Calculated properties

ordered GaP0.8Sb0.2 [#8] was studied in DFT (r2SCAN), where its electron effective mass equals 0.26 mₑ.
Within DFT-PBEsol, KLa2NbO6 [C2/m] (-1.5% biaxial strain in the (010) plane) is found to have a V/N of 15.1 Å3/atom.
Within MACE-MPA-0 (machine-learned potential), Ni3PdIn8 [#221] is found to have a formation energy per atom of -0.20 eV atom⁻¹.
Within hybrid DFT (HSE06), NbPt2 [I4/mmm] is found to have an elastic tensor component C13 of 175.1 GPa, an elastic tensor component C33 of 480.9 GPa, an elastic tensor component C44 of 96.10 GPa and a Poisson's ratio (Voigt–Reuss–Hill average) of 0.351.